DFT results

formula, symmetry, system, theory, remark, result
amorphous GaZnO_x (Ga/Zn = 5/1), -, "O atom (neighbours Ga at 1.86 Å (which has 4 O), Ga at 1.90 Å (4 O), Ga at 1.94 Å (3 O); 2.88 Å from the defect) at an O vacancy with one H 2.2 Å away (charge -1; as H on metal; the missing O was bonded to 2 Ga and 1 Zn; the metals nearest to the vacant site are Ga at 1.6 Å, Ga at 1.7 Å, Zn at 2.4 Å, Ga at 3.0 Å and Ga at 3.1 Å)", LAK ΔSCF on r2SCAN geometries, "not checked against measurements; a learned potential made the glass; metals trap two of the electrons; without the cell's charged background, about 0.2 eV higher per unit of positive charge", core-level O 1s binding-energy shift (relative to its element's mean in the defect-free film) 0.45 eV
SiH₃Cl on a ScSi(010) surface terminated by both Sc and Si atoms (indexed with c < a < b), -, -, rev-vdW-DF2, "some starts fell apart, so it may be short-lived", shortest bond from adsorbate Si to surface Si 2.53 Å; shortest bond from adsorbate Si to surface Sc 2.79 Å; shortest bond from adsorbate H to surface Sc 2.17 Å; longest Si-H bond length within the adsorbate 1.71 Å; Si-Cl bond length within the adsorbate 2.15 Å
beta-Si3N4, P63/m, "Se on N's site, charge +2, spin 1/2, on the N site with 3 Si at a mean 1.73 Å, about C3h symmetry, nucleus: N with 3 Si at 1.73 Å, 5.76 Å from the atom with the most spin, mean of 2 alike", r2SCAN on HSE06 geometries, -, quadrupole coupling eQVzz/h of ¹⁴N -2.04 MHz; net spin on the atom (in its Voronoi cell) 0.016 electrons
c-BN, -, "point defect Sb_B, charge state q = 0", HSE06 (partly with r2SCAN force constants) + T-matrix, "not checked against measurements; from a small supercell, whose images affect the defect strongly", "lowest resonant phonon-scattering frequency (sharp or broad, from the scattering phase shifts) 5.5 THz"
amorphous In-Ga-Zn oxide (In:Ga:Zn = 3:2:1), -, "O atom (bonded to 1 In, 1 Ga and 1 Zn at 1.84 to 2.09 Å), defect-free, quenched sample 4", r2SCAN, "such values missed their lab check; a learned potential made the glass; the sign means little, as η is near 1", quadrupole coupling C_Q of ¹⁷O 5.21 MHz; field-gradient asymmetry η 0.93
Co_4 cluster on α-cristobalite SiO₂(101) with 4.9 single silanols per nm², -, no chemical reaction with the support, PBEsol, the same calculation in r2SCAN+rVV10 missed its lab check; may include a change of the surface itself; rests on an intact structure that is metastable against reacting with the surface; the flat form isn't level, energy of the heaped or upright form less the flat-lying form -0.70 eV
H_i in a-In-Hf-Zn-O (In:Hf:Zn = 3:1:2), -, "structure 3, 145 atoms per cell, E_F = E_C, μ = ½E(H₂)", r2SCAN, a learned potential made the glass; not checked against measurements; includes a lasting rearrangement of the glass, "formation energy at the most stable site (charge -1, as a hydroxyl beside two trapped electrons) 0.20 eV"
Ta at the Σ5 (001) twist grain boundary in fcc Cu, -, one solute atom per 0.64 nm², r2SCAN, only its sign was checked against measurements, Rice-Wang change in the work of separation per solute atom (negative if embrittling) (solute left where the cleavage finds it) 1.26 eV; change in the work of separation per area (solute left where the cleavage finds it) 0.32 J/m²
the aqueous cleavage of the In-N bond of [In(OH)3-NH2]⁻ (a cluster model of InN in an alkali) by HF2⁻, -, "3 further explicit waters, etchant at 1 mol/L, a path on which the metal first binds the new group", LC-ωPBE-D3(BJ)/SMD//B3LYP-D4, this method missed its lab check; continuum solvation is poor at so high a charge; includes the metal's uptake of water; the metal may hold too few waters, "Gibbs energy of the first intermediate relative to the separated reactants (with the bond whole and a new group other than water on the metal, 25 °C) -70.1 kJ/mol"
hexagonal La2O3, P-3m1, "N on O's site, net spin 1 μB at charge +2 and 0 μB at charge +1", HISS, "one charge is never the lowest (negative U); such barriers missed their lab check, and real ones can be far lower", classical capture barrier from the configuration-coordinate curves (electron capture at charge +2) 0.90 eV; Marcus capture barrier (electron capture at charge +2) 0.67 eV
a-In–Ga–Zn–O with cation ratio In:Ga:Zn = 5:1:6, -, "In atom (bonded to 6 O; 2.82 Å from the defect) at interstitial H (charge +1; as a hydroxyl; nearest metals Zn at 2.2 Å, In at 2.5 Å, Zn at 2.5 Å, In at 2.5 Å and In at 2.6 Å)", r2SCAN, "not checked against measurements; a learned potential made the glass; without the cell's charged background, about 0.2 eV higher per unit of positive charge; with the core hole its sign may differ", initial-state In 1s binding-energy shift (relative to its element's mean in the defect-free film) -0.21 eV; initial-state In 1s binding-energy shift (relative to the same atom without the defect) 0.32 eV
the gas-phase dissociative ionization e⁻ + W(O)Et4 → WEt4 + O⁺ + 2 e⁻, -, -, B2GP-PLYP-D3(BJ)//ωB97X-D3(BJ), not checked against measurements, thermochemical threshold energy at 0 K 20.37 eV